DFT results

We ran r2SCAN on Al in Fm-3m (uniaxial deformation normal to the (111) planes, Poisson effect suppressed) and found that its volume change at 1.2% tensile strain is 1.2 %, its volume change at 3% tensile strain is 3.0 %, its volume change at 6% tensile strain is 6.0 %, its volume change at 9% tensile strain is 9.0 %, its volume change at 12% tensile strain is 12.0 % and its volume change at 15% tensile strain is 15.0 %.

When GaAs in F-43m (under (110)[1-10] shear, all other stress components relaxed) is calculated with r2SCAN, the relative volume change at 1.4% shear strain is 0.0 %, the relative volume change at 3.5% shear strain is 0.0 %, the relative volume change at 7% shear strain is -0.1 %, the relative volume change at 10.5% shear strain is -0.2 %, the relative volume change at 14% shear strain is -0.3 % and the relative volume change at 17.5% shear strain is -0.6 %.

We ran r2SCAN on Ru in P63/mmc ((0001) biaxial tension, equal in-plane strains, zero out-of-plane normal stress) and found that its volumetric strain under a biaxial strain of 12% is 15.7 %, its volumetric strain under a biaxial strain of 14% is 17.6 % and its volumetric strain under a biaxial strain of 16% is 18.8 %.

When an ordered alloy with Sc on 1 of 8 Al sites in AlN in P63mc (wurtzite structure, neutral Al7ScN8 cell of symmetry P3m1, in shear on (10-10) along [-12-10], other stresses relaxed) is calculated with r2SCAN, the relative volume change at 21% shear strain is -2.6 % and the relative volume change at 24.5% shear strain is -3.7 %.

When an ordered alloy with Sb on 1 of 16 Si sites in Si in Fd-3m (neutral Si15Sb cell of symmetry F-43m, in shear on (111) along [11-2], other stresses relaxed) is calculated with r2SCAN, the relative volume change at 1.4% shear strain is 0.0 %, the relative volume change at 3.5% shear strain is 0.0 %, the relative volume change at 7% shear strain is -0.1 %, the relative volume change at 10.5% shear strain is -0.3 %, the relative volume change at 14% shear strain is -0.6 % and the relative volume change at 17.5% shear strain is -0.9 %.

We ran r2SCAN on Ge in Fd-3m (under uniaxial tension along [221], all other stress components relaxed) and found that its volume change at 15% tensile strain is 10.1 %, its volume change at 17.5% tensile strain is 11.4 %, its volume change at 20% tensile strain is 12.1 %, its volume change at 22.5% tensile strain is 13.2 %, its volume change at 25% tensile strain is 13.8 % and its volume change at 27.5% tensile strain is 19.7 %.

When RuAl in Pm-3m (under (110)[001] shear, all other stress components relaxed) is calculated with r2SCAN (remark: run without spin, though a magnetic state lies lower at the highest stress), the relative volume change at 1.4% shear strain is 0.0 %, the relative volume change at 3.5% shear strain is 0.1 %, the relative volume change at 7% shear strain is 0.3 %, the relative volume change at 10.5% shear strain is 0.7 %, the relative volume change at 14% shear strain is 1.2 % and the relative volume change at 17.5% shear strain is 1.9 %.

We ran r2SCAN on W in Im-3m (under uniaxial tension along [211], all other stress components relaxed) and found that its volume change at 1% tensile strain is 0.4 %, its volume change at 2.5% tensile strain is 1.1 %, its volume change at 5% tensile strain is 2.1 %, its volume change at 7.5% tensile strain is 3.2 %, its volume change at 10% tensile strain is 4.1 % and its volume change at 12.5% tensile strain is 5.0 %.

When TiN in Fm-3m (under uniaxial tension along [210], all other stress components relaxed) is calculated with r2SCAN (remark: past the first instability in r2SCAN), the volume change at 12.5% tensile strain is 7.3 %, the volume change at 15% tensile strain is 8.8 %, the volume change at 17.5% tensile strain is 10.3 % and the volume change at 20% tensile strain is 11.9 %.

We ran r2SCAN on NiAl in Pm-3m (in biaxial tension in (111), equal strains in the plane, free along its normal) (remark: past the first instability in r2SCAN) and found that its volumetric strain under a biaxial strain of 10% is 17.2 %, its volumetric strain under a biaxial strain of 12% is 21.0 %, its volumetric strain under a biaxial strain of 14% is 24.9 %, its volumetric strain under a biaxial strain of 16% is 28.9 %, its volumetric strain under a biaxial strain of 18% is 33.0 % and its volumetric strain under a biaxial strain of 20% is 37.2 %.

When Mo in Im-3m ([100] tensile test at a constant confining pressure of 8 GPa, other stresses relaxed, stress and strain measured from the hydrostatically compressed state) is calculated with r2SCAN, the volume change at 1% tensile strain is 0.5 %, the volume change at 2.5% tensile strain is 1.2 %, the volume change at 5% tensile strain is 2.5 %, the volume change at 7.5% tensile strain is 3.6 %, the volume change at 10% tensile strain is 4.5 % and the volume change at 12.5% tensile strain is 5.1 %.